Calculated properties

## monoclinic HfO2(010) slab contacted on both sides by TiN(001), with a surplus of 3.7 O atoms nm⁻², O atom (bonded to 3 Hf at 2.00 to 2.13 Å; 2.8 Å from the defect's centre; 4.2 Å into the monoclinic HfO2(010) from the electrode's outer plane) at F on O's site (2.0 Å into the monoclinic HfO2(010) from the electrode's outer plane) in a stack
PBEsol ΔSCF on r²SCAN geometries results
remark: atoms' shifts narrowly missed their lab check; one small model of the interface; the oxide's binding energies are probably too high
core-level O 1s binding energy (from the Fermi level, calibrated to one measured line): 530.84 eV

## bare TiN(100), O atom (in C2F3O2; bonded to C, and to Ti of the surface; one of 2 alike) of reacted CF3COOH (split into C2F3O2 (on Ti) and H (on N)), coverage 0.86 per nm²
PBEsol ΔSCF on r²SCAN+rVV10 geometries results
remark: its lab check passed, but had no case like this; other products may be lower
core-level O 1s binding energy (from the Fermi level, calibrated to one measured line): 532.26 eV

## SiO2(101) (α-cristobalite, OSiMe3: 2.4 nm⁻², OH: 2.4 nm⁻²), O atom (in C2H4O2; bonded to H and C) of reacted acetic acid (turned into C3H7O2 (with CH3 from the slab, on Si)), θ = 0.61 nm⁻²
r²SCAN ΔSCF on r²SCAN+rVV10 geometries results
remark: its lab check passed, but had no case like this; one of several forms of this termination; other products may be lower
core-level O 1s binding energy (from the vacuum level of the adsorbate-free surface, calibrated to one measured line): 537.55 eV
core-level O 1s binding-energy shift (relative to the substrate's own line): 0.29 eV
initial-state part of the O 1s shift (relative to the substrate's own line): 0.04 eV
final-state (screening) part of the O 1s shift (relative to the substrate's own line): 0.25 eV

## amorphous SiO2 between Mo(110) electrodes with 1.8 more O per nm², O atom (bonded to 1 Si at 1.64 Å and 2 Mo at 2.15 to 2.16 Å; 1.6 Å into the amorphous SiO2 from the electrode's outer plane) in a stack
PBEsol ΔSCF on r²SCAN geometries results
remark: atoms' shifts narrowly missed their lab check; one small model of the interface; the stack has a lower, rebuilt form; the oxide's binding energies are probably too high
core-level O 1s binding energy (from the Fermi level, calibrated to one measured line): 531.27 eV

## bare, unpassivated (110) NiAl, O atom (bonded to C) of intact adsorbed CO, θ = 1.08 nm⁻²
r²SCAN ΔSCF on r²SCAN+rVV10 geometries results
remark: its lab check passed, but had no case like this
core-level O 1s binding energy (from the Fermi level, calibrated to one measured line): 532.39 eV

## OH-terminated amorphous HfO2 (6.7 OH nm⁻²), O atom (in CHO2; bonded to C, and to Hf of the surface; one of 2 alike) of reacted HCOOH (split into CHO2 (on Hf) and H (on O)), θ = 0.84 nm⁻²
PBEsol ΔSCF on r²SCAN+rVV10 geometries results
remark: its lab check passed, but had no case like this; one small patch, and a learned potential made the glass; other products may be lower
core-level O 1s binding energy (from the vacuum level of the adsorbate-free surface, calibrated to one measured line): 536.38 eV
core-level O 1s binding-energy shift (relative to the substrate's own line): 1.87 eV

## gaseous carbonyl sulfide (COS), O atom (bonded to C), free molecule
RPBE ΔSCF on r²SCAN+rVV10 geometries results
core-level O 1s binding energy (from the vacuum level, calibrated to one measured line): 540.27 eV
core-level O 1s binding-energy shift (relative to O bonded to 2 H in gaseous H2O): 0.37 eV

## bare, unpassivated (110) RuAl, O atom (in CO; bonded to C) of reacted COS (split into CO (on Ru) and S (on Al and Ru)), θ = 1.00 nm⁻²
PBEsol ΔSCF on r²SCAN+rVV10 geometries results
remark: its lab check passed, but had no case like this; other products may be lower
core-level O 1s binding energy (from the Fermi level, calibrated to one measured line): 531.79 eV

## clean Ru(0001), O atom (bonded to C and Si, and to Ru of the surface) of intact adsorbed SiMe3(OEt), θ = 0.99 nm⁻²
r²SCAN ΔSCF on r²SCAN+rVV10 geometries results
remark: its lab check passed, but had no case like this; at best metastable, as a reacted form is lower
core-level O 1s binding energy (from the Fermi level, calibrated to one measured line): 532.42 eV

## bare amorphous InGaZnO4, surface O atom (bonded to Ga and In; level with the surface's top heavy atom; one of 2 alike)
r²SCAN ΔSCF on r²SCAN+rVV10 geometries results
remark: its lab check passed, but had no case like this; one small patch, and a learned potential made the glass
core-level O 1s binding energy (from the vacuum level, calibrated to one measured line): 535.19 eV
core-level O 1s binding-energy shift (relative to the substrate's own line): -0.85 eV
initial-state part of the O 1s shift (relative to the substrate's own line): -0.94 eV
final-state (screening) part of the O 1s shift (relative to the substrate's own line): 0.09 eV

## pristine α-Al2O3(0001), O atom (bonded to C, and to Al of the surface; one of 2 alike) of intact adsorbed CO2, θ = 0.73 nm⁻²
r²SCAN ΔSCF on r²SCAN+rVV10 geometries results
core-level O 1s binding energy (from the vacuum level of the adsorbate-free surface, calibrated to one measured line): 538.22 eV
core-level O 1s binding-energy shift (relative to the substrate's own line): 2.88 eV
initial-state part of the O 1s shift (relative to the substrate's own line): 2.16 eV
final-state (screening) part of the O 1s shift (relative to the substrate's own line): 0.72 eV

## Mo(110)-(2×1)-O (θ = 1/2, 3-fold hollow sites), O atom (bonded to C; O-C 1.14 Å) of intact adsorbed W(CO)6, θ = 0.89 nm⁻²
r²SCAN ΔSCF on r²SCAN+rVV10 geometries results
remark: its lab check passed, but had no case like this; at best metastable, as a reacted form is lower
core-level O 1s binding energy (from the Fermi level, calibrated to one measured line): 533.05 eV

## gaseous nitric acid (HNO3), O atom (bonded to N; one of 2 alike), free molecule
RPBE ΔSCF on r²SCAN+rVV10 geometries results
core-level O 1s binding energy (from the vacuum level, calibrated to one measured line): 540.37 eV
core-level O 1s binding-energy shift (relative to O bonded to 2 H in gaseous H2O): 0.47 eV

## gaseous osmium tetroxide (OsO4), O atom (bonded to Os; one of 4 alike), isolated molecule
HSE06 ΔSCF on r²SCAN+rVV10 geometries results
remark: its lab check passed, but lacked some of these elements
core-level O 1s binding energy (from the vacuum level, calibrated to one measured line): 539.43 eV
core-level O 1s binding-energy shift (relative to O bonded to 2 H in gaseous H2O): -0.47 eV

## bare (100)-oriented silicon surface with asymmetric dimers in a primitive (2×2) pattern, O atom (bonded to C; 4.1 Å above the adsorbate-free surface's top heavy atom) of intact adsorbed W(CO)6, θ = 0.85 nm⁻²
r²SCAN ΔSCF on r²SCAN+rVV10 geometries results
remark: its lab check passed, but had no case like this; at best metastable, as a reacted form is lower; less sure, as electrons probably drifted into a level that the hole pulls down
core-level O 1s binding energy (from the vacuum level of the adsorbate-free surface, calibrated to one measured line): 538.82 eV

## clean Cu(111), O atom (bonded to C; O-C 1.17 Å; one of 2 alike) of intact adsorbed tricarbonyl(1,3-cyclohexadiene)ruthenium, θ = 1.14 nm⁻²
r²SCAN ΔSCF on r²SCAN+rVV10 geometries results
remark: its lab check passed, but had no case like this; at best metastable, as a reacted form is lower
core-level O 1s binding energy (from the Fermi level, calibrated to one measured line): 531.76 eV

## GaN(0001) with its top Ga layer fully capped by OH and H2O in a 3:1 ratio, surface O atom (bonded to H and Ga; accepting an H bond from O; level with the surface's top heavy atom; one of 9 alike)
PBEsol ΔSCF on r²SCAN+rVV10 geometries results
remark: its lab check passed, but had no case like this; the slab has an unscreened polarization field; the surface is metastable, as it has a lower form
core-level O 1s binding energy (from the vacuum level, calibrated to one measured line): 536.25 eV

## amorphous Ta2O5 with 4.7 OH per nm², surface O atom (bonded to 3 Ta; 2.8 Å below the surface's top heavy atom)
r²SCAN ΔSCF on r²SCAN+rVV10 geometries results
remark: its lab check passed, but had no case like this; one small patch, and a learned potential made the glass; the surface is metastable, as it has a lower form
core-level O 1s binding energy (from the vacuum level, calibrated to one measured line): 535.59 eV
core-level O 1s binding-energy shift (relative to the substrate's own line): 0.36 eV
initial-state part of the O 1s shift (relative to the substrate's own line): 0.22 eV
final-state (screening) part of the O 1s shift (relative to the substrate's own line): 0.14 eV

## TiN(001)/a-Ta2O5/TiN(001) stack with 5.2 extra O atoms per nm², mean line of the regular O atoms 3 to 5.5 Å from the metal in the amorphous Ta2O5 in a stack
r²SCAN ΔSCF results
remark: one small model of the interface; the oxide's binding energies are probably too high
core-level O 1s binding energy (from the Fermi level, calibrated to one measured line): 530.40 eV

## monoclinic HfO2(010) between Pt(111) electrodes, O atom (bonded to 3 Hf at 2.04 to 2.08 Å; 3.8 Å into the monoclinic HfO2(010) from the electrode's outer plane) in a stack
PBEsol ΔSCF on r²SCAN geometries results
remark: atoms' shifts narrowly missed their lab check; one small model of the interface; the oxide's binding energies are probably too high
core-level O 1s binding energy (from the Fermi level, calibrated to one measured line): 530.09 eV

## Al2SiO5 on (0001) GaN, mean line of the regular O atoms inside the amorphous Al2SiO5 in a stack
r²SCAN ΔSCF on HSE06 geometries results
remark: one small model of the interface
core-level O 1s binding energy (from the valence band maximum of GaN, calibrated to one measured line): 530.21 eV

## bare, unpassivated (100) MgO, surface O atom (bonded to 4 Mg, and to Zr of the adsorbate; 0.4 Å above the adsorbate-free surface's top heavy atom) beside intact adsorbed Zr(NEtMe)4, θ = 0.71 nm⁻²
HSE06 ΔSCF on r²SCAN+rVV10 geometries results
remark: its lab check passed, but had no case like this
core-level O 1s binding energy (from the vacuum level of the adsorbate-free surface, calibrated to one measured line): 533.88 eV
core-level O 1s binding-energy shift (relative to the substrate's own line): 0.19 eV